Computed values

| Crystal | Space group | Case | Method | Remark | Result | experiment |
|---|---|---|---|---|---|---|
| hexagonal HgTiN₂ | P6₃/mmc | (101̄0) surface | r2SCAN meta-GGA | - | E_vac − E_VBM 5.2 eV | - |
| alpha-Zn3P2 | P42/nmc | start: r²SCAN | GW (G0W0 from r2SCAN) | - | computed band-gap energy 1.2 eV | band gap = 1.5 eV (300 K, direct) |
| CdSe on InAs at −0.65% strain, cation first | - | - | VASP (PBE) | positive if it keeps its carrier in the second material | valence band edge offset 0.920 eV; CB offset -0.0405 eV | - |
| TaC/AlN (12 ML)/GaN at a strain of +0% with In in channel plane 4 | - | - | Our DFT code (LDA) | planes in order from the GaN | areal carrier density 24.8 10¹²/cm²; average barrier height 2.15 eV; buckling of the flattest nitride plane 0.55 Å; electron gas depth 7.44 Å; sub-band separation 1.01 eV | - |